monoclinic AuAgBiSe$_{3}$ in P2$_{1}$/m, neutral Au antisite on the Bi site, 24-atom host supercell
functional: DFT-HSE06
DOS within ~0.4 eV of E$_{F}$: 0.382 states/eV per atom

orthorhombic Au$_{6}$Ag$_{5}$Ge in Immm
functional: DFT-PBEsol
DOS within ~0.4 eV of E$_{F}$: 0.300 states/eV per atom
polycrystalline shear modulus in the Voigt-Reuss-Hill approximation: 23.38 GPa
Young's modulus (Voigt–Reuss–Hill average): 66.43 GPa
Poisson's ratio ν$_{H}$ in the Hill approximation: 0.421
aggregate compressional wave velocity V$_{P}$: 3.408 km s⁻¹
isotropic aggregate V$_{S}$: 1.261 km s⁻¹